Calculated properties

At the MS-PBEl level, RhPdFeGe (space group F4̄3m) shows a near-Fermi-level density of states (DOS, window half-width ≈ 0.2 eV) of 0.803 states/eV per atom, an average electron speed at the Fermi level of 3.136 10⁵ m/s, a spin polarization near the Fermi level of -31.75 % and a maximum atom-resolved spin moment of 3.074 μ_B.
At the GGA-PBEsol level, Ca4PSbO (space group I4mm) shows a mean atomic volume of 23.2 A^3/atom.